DFT results

non-defect O atom near the interface of a-In$_{2}$O$_{3}$ with an a-HfO$_{2}$ overlayer, 6.5 Å into the amorphous In2O3 from interface 1, total charge +1, reaction: O-H → H on another O, sought towards the channel's middle by r2SCAN + harmonic transition-state theory (remark: one path at one site in one model; may include a change elsewhere in the stack; the products have a lower arrangement; only H's modes are counted; no tunnelling; not checked against measurements) → k$_{r}$,H/k$_{r}$,D at 125 °C 3.8, k$_{r}$,H/k$_{r}$,D at 400 °C 2.4